DFT results

Hf2TiS6 (space group No. 164), +1.6% equibiaxial strain in (0001) / optB88-vdW (remark: doubtful) / m_e* 1.04 m_0
K2BiNbO6 (space group Fm-3m) / PBE / m_e* 0.25 m_0
CdMnSeTe (space group No. 160), under uniaxial strain of +1% in the [0001] direction / LDA (remark: not the ground state; doubtful: the gap is so narrow that the bands may be inverted) / m_e* 0.68 m_0
MgZn3Se2Te2 (space group P3m1) / AM05 / m_e* 0.13 m_0
ordered Sc0.5In0.5N (space group No. 123) / LDA (remark: doubtful) / m_e* 0.30 m_0
thortveitite-type Ca2As2O7 / PBEsol / m_e* 0.52 m_0
ScTaO4 (space group No. 115), 2.5 GPa / PBE (remark: doubtful) / m_e* 0.66 m_0
In3Ga2P3As2 (space group Imm2), +1.5% biaxial strain in the (010) plane / LDA (remark: doubtful: the gap is so narrow that the bands may be inverted) / m_e* 0.03 m_0
Ga3AlPAs3 (space group Amm2), +1.6% uniaxial strain along [010] / PBE / m_e* 0.05 m_0
LaLuAl2O6 (space group No. 155), +2% equibiaxial strain in (0001) / PBE (remark: doubtful) / m_e* 2.29 m_0
AlVSe4 (space group I-4) / PBEsol (remark: doubtful: the gap is so narrow that the bands may be inverted) / m_e* 0.70 m_0
Li8S3O (space group No. 221), +1.5% equibiaxial strain in (001) / PBEsol+D3(BJ) / m_e* 0.51 m_0